Calculated properties

[PET-OMAD-S (machine-learned potential)] Ag-Al compound AgAl [No. 166]: elastic stiffness coefficient c44 = 34.45 GPa, Voigt-Reuss-Hill Poisson ratio ν_VRH = 0.353, aggregate compressional wave velocity VP = 4.497 km/s, speed of sound (shear waves, polycrystal) = 2.144 km/s, Debye temperature from elastic wave velocities = 283.2 K
[GGA-PBEsol] LiBSnO₄ [No. 82] (remark: doubtful): harmonic mean of the directional hole effective masses = 2.634 m_0